compound & space group & theory & theoretical smallest direct gap [eV] \\
\hline
IrRuBaO$_6$ & P312, no. 149 & HSE06 & 1.87 \\